First-principles data

PBEsol run on C1 (CaF2-type) NiSi2 with C substituted on Si sites at the Σ11 (113)[1-10] symmetric tilt grain boundary, one solute atom per 0.72 nm² (remark: not checked against measurements) finished: Rice-Wang change in the work of separation per solute atom (negative if embrittling) (solute at its most stable site on either fracture surface) = 0.68 eV
RPBE run on Ru segregant at the coincidence interface between Mo(110) and β-Si3N4(0001), one solute atom per 1.05 nm², matched at 15:2 surface cells, rotated by 19.5°, Si3N4 strained by 3.6% and 1.5% (remark: the same calculation in r2SCAN missed its lab check; an idealized interface, with no sites tried inside the Si3N4; the fracture surfaces are metastable; includes a transfer of charge that parted faces wouldn't have) finished: Rice-Wang change in the work of separation per solute atom (negative if embrittling) (solute on the Si3N4 fracture surface) = 1.30 eV
r²SCAN run on P substituting for Cu at the coincidence interface of Al-terminated θ-CuAl2(001) with TiN(001), one solute atom per 0.72 nm², matched at 1:4 surface cells, rotated by 0°, TiN strained by 0.3% and 0.3% (remark: this method missed its lab check; an idealized interface, with no sites tried inside the TiN) finished: Rice-Wang change in the work of separation per solute atom (negative if embrittling) (solute on the CuAl2 fracture surface) = -1.04 eV, change in the work of separation per area (solute on the CuAl2 fracture surface) = -0.23 J/m²
RPBE run on C_Si at the CoSi2(111)/Ru(0001) coincidence interface (Si-terminated CoSi2), one solute atom per 0.86 nm², matched at 7:13 surface cells, rotated by 5.2°, Ru strained by 2% and 2% (remark: the same calculation in r2SCAN missed its lab check; an idealized interface, with no sites tried inside the Ru; the conductor would break within itself first) finished: Rice-Wang change in the work of separation per solute atom (negative if embrittling) (solute on the CoSi2 fracture surface) = 0.34 eV
RPBE run on Zn at the Σ5 (310)[001] symmetric tilt grain boundary in fcc Cu, one solute atom per 0.81 nm² (remark: only its sign in r2SCAN was checked against measurements) finished: Rice-Wang change in the work of separation per solute atom (negative if embrittling) (solute at its most stable site on either fracture surface) = -0.12 eV
PBEsol run on S substitution for Si at the (114)[1-10] symmetric tilt GB in C11b-type MoSi2, one solute atom per 0.81 nm² (remark: not checked against measurements; the fracture surfaces are metastable) finished: Rice-Wang change in the work of separation per solute atom (negative if embrittling) (solute left where the cleavage finds it) = -1.33 eV
RPBE run on Al-site S at the commensurate NiAl(110)/TaN(0001) heterointerface, with TaN in the WC structure type and Ta-terminated, one solute atom per 1.51 nm², matched at 13:20 surface cells, rotated by 16.1°, TaN strained by 1.5% and -0.6% (remark: the same calculation in r2SCAN missed its lab check; an idealized interface, with no sites tried inside the TaN; the conductor would break within itself first) finished: Rice-Wang change in the work of separation per solute atom (negative if embrittling) (solute on the NiAl fracture surface) = -0.31 eV
r²SCAN run on Sb substituting for Si at the coincidence interface of B20 CoSi(001) with Ta-terminated WC-type TaN(0001), one solute atom per 1.54 nm², matched at 8:21 surface cells, rotated by 0°, TaN strained by -0.5% and -1.5% (remark: this method missed its lab check; an idealized interface, with no sites tried inside the TaN; the host has moments that may be an artifact; the interface was relaxed in a higher electronic state; the conductor would break within itself first) finished: Rice-Wang change in the work of separation per solute atom (negative if embrittling) (solute on the CoSi fracture surface) = -1.94 eV, change in the work of separation per area (solute on the CoSi fracture surface) = -0.20 J/m²
RPBE run on Ta at the (21-31) TB in hcp Ru, one solute atom per 0.93 nm² (remark: only its sign in r2SCAN was checked against measurements) finished: Rice-Wang change in the work of separation per solute atom (negative if embrittling) (solute at its most stable site on either fracture surface) = 0.02 eV
PBEsol run on Pd at the coincidence interface of Cu(111) with bcc Ta(110), one solute atom per 0.78 nm², matched at 14:10 surface cells, rotated by 10.2°, Ta strained by 3.1% and -2.7% (remark: the same calculation in r2SCAN missed its lab check; an idealized interface, with no sites tried inside the Ta; the conductor would break within itself first) finished: Rice-Wang change in the work of separation per solute atom (negative if embrittling) (solute on the Ta fracture surface) = -0.17 eV
r²SCAN run on interstitial B at the Σ9 (221)[1-10] symmetric tilt grain boundary in fluorite CoSi2, one solute atom per 1.27 nm² (remark: not checked against measurements) finished: Rice-Wang change in the work of separation per solute atom (negative if embrittling) (solute left where the cleavage finds it) = -0.26 eV, change in the work of separation per area (solute left where the cleavage finds it) = -0.03 J/m², free-surface segregation energy from an interstitial site in bulk CoSi2 (negative if bound) (solute left where the cleavage finds it) = -1.71 eV
r²SCAN run on W at the coincidence interface of Ru(0001) with N-terminated wurtzite AlN(000-1), one solute atom per 0.76 nm², matched at 4:3 surface cells, rotated by 30°, AlN strained by 0.5% and 0.5% (remark: this method missed its lab check; an idealized interface, with no sites tried inside the AlN) finished: Rice-Wang change in the work of separation per solute atom (negative if embrittling) (solute on the Ru fracture surface) = 0.11 eV, change in the work of separation per area (solute on the Ru fracture surface) = 0.02 J/m²